Na2LaTlI6 in R3, No. 146, neutral La-on-Na antisite (site 2 of 2), 30-atom cell, chemical potentials of the pure elements
functional: LDA
remark: doubtful: it includes the strain energy of another functional's geometry
defect formation energy: 0.92 eV

Sc4AgAl3 in Pmmm, No. 47, neutral vacant Sc site (next to 2 Ag and 6 Al), 32-atom cell, chemical potentials of the pure elements
functional: PBEsol
defect formation energy: 1.50 eV